The (001) surface plane of MoSb<sub>2</sub>O<sub>6</sub> (space group P-1) (top layer 4 O, then 4 Sb) was studied in r2SCAN meta-GGA, where its theoretical surface band gap equals 1.75 eV.
Within r2SCAN meta-GGA, the (001) surface plane of LaNb<sub>3</sub>O<sub>9</sub> (space group P2<sub>1</sub>/m) (top layer 2 O, then La) is found to have a theoretical surface band gap of 2.71 eV.
Within r2SCAN meta-GGA, the (100) surface of Al2GeO4F2 (space group Pnma) (ending in 2 O over O) is found to have a theoretical surface band gap of 3.34 eV.
The (100) surface plane of KAgSe (space group P4/nmm) (top layer KAgSe, then KAgSe) was studied in r2SCAN+rVV10, where its theoretical surface band gap equals 0.65 eV.
Within r2SCAN meta-GGA, the (11-1) surface of Ba4ErRu3O12 (space group Cm) (ending in BaO over BaO3) (remark: 4f levels left out) is found to have a theoretical surface band gap of 0.39 eV.
Within r2SCAN meta-GGA, the (101) surface plane of β-K2SO4-type Ba<sub>2</sub>SiO<sub>4</sub> (top layer 2 O, then Ba) is found to have a theoretical surface band gap of 3.02 eV.
The (111) surface of SrYScTe4 (space group P2/m) (ending in Te over SrYScTe2) was studied in r2SCAN+rVV10, where its theoretical surface band gap equals 0.62 eV.
The (100) surface plane of tetragonal Ba<sub>2</sub>CoSi<sub>2</sub>O<sub>7</sub> (top layer O, then Ba) was studied in r2SCAN+U, where its theoretical surface band gap equals 2.87 eV.
The (110) surface plane of sulvanite-type Cu<sub>3</sub>VTe<sub>4</sub> (space group P-43m) (top layer a half layer of Cu<sub>2</sub>Te<sub>2</sub>, then CuVTe<sub>2</sub>) was studied in r2SCAN+rVV10, where its theoretical surface band gap equals 0.60 eV.
Within r2SCAN+rVV10, the (10-2) surface of NbS3-I (space group P-1) (ending in S over half a plane of S, S, S, half a plane of Nb, S, S, S, half a plane of S and S) is found to have a theoretical surface band gap of 0.47 eV.
The (11-20) surface plane of Rb<sub>2</sub>PbCr<sub>2</sub>O<sub>8</sub> (space group R-3m) (top layer 2 O, then Rb<sub>2</sub>PbCr<sub>2</sub>O<sub>4</sub>) was studied in r2SCAN meta-GGA, where its theoretical surface band gap equals 2.36 eV.
The (100) surface plane of LaPS (space group Pnma) (top layer P, then LaS) was studied in r2SCAN meta-GGA, where its theoretical surface band gap equals 0.00 eV.
Within r2SCAN+rVV10, the (0001) surface plane of PtSe<sub>2</sub> (space group R-3m) (top layer Se, then Pt, Se and Se) is found to have a theoretical surface band gap of 0.18 eV.
Within r2SCAN+rVV10, the (100) surface plane of AuAlSe<sub>2</sub> (space group P4<sub>2</sub>/m) (top layer a half layer of Au, then Se) is found to have a theoretical surface band gap of 2.85 eV.
Within r2SCAN+U, the (11-1) surface plane of FeSbO<sub>2</sub>F<sub>2</sub> (space group C2/c) (top layer F, then Sb) is found to have a theoretical surface band gap of 1.59 eV.
Within r2SCAN+rVV10, the (11-1) surface of K3SmAs2S8 (space group C2/c) (ending in half a plane of K over half a plane of K, half a plane of K and 3 S) (remark: 4f levels left out) is found to have a theoretical surface band gap of 2.00 eV.
The (100) surface plane of Cu<sub>2</sub>WO<sub>5</sub> (space group C2/m) (top layer 2 O, then Cu) was studied in r2SCAN meta-GGA, where its theoretical surface band gap equals 0.56 eV.
The (100) surface plane of Ca<sub>2</sub>GeS<sub>4</sub> (space group Pnma) (top layer Ca, then 2 S) was studied in r2SCAN+rVV10, where its theoretical surface band gap equals 2.15 eV.
Within r2SCAN meta-GGA, the (102) surface of LiCaGaN2 (space group P21/c) (ending in LiGa over N) is found to have a theoretical surface band gap of 2.02 eV.
Within r2SCAN+rVV10, the (001) surface plane of NpI<sub>3</sub> (space group Cmcm) (top layer I, then NpI, I and I) is found to have a theoretical surface band gap of 1.55 eV.
The (1-11) surface of C24H28B2CaN16O2 (space group P-1) (ending in H (out of CH2) over CN (out of C2H2N), H, C2H2N, CH2 (out of C2H2N), H, C2N, H, CH (out of CH2) and HO) was studied in r2SCAN+rVV10, where its theoretical surface band gap equals 3.76 eV.
Within r2SCAN+rVV10, the (01-1) surface plane of As<sub>2</sub>Te<sub>3</sub>O<sub>11</sub> (space group P-1) (top layer Te<sub>3</sub>O<sub>8</sub>, then 3 O) is found to have a theoretical surface band gap of 3.77 eV.
Within r2SCAN meta-GGA, the (10-1) surface plane of Ca<sub>3</sub>Si<sub>2</sub>As<sub>4</sub> (space group P2<sub>1</sub>/c) (top layer Si, then SiAs) is found to have a theoretical surface band gap of 1.12 eV.
The (010) surface plane of Ba<sub>3</sub>Sc(CO<sub>3</sub>)F<sub>7</sub> (space group Cmcm) (top layer a half layer of F, then C) was studied in r2SCAN meta-GGA, where its theoretical surface band gap equals 3.87 eV.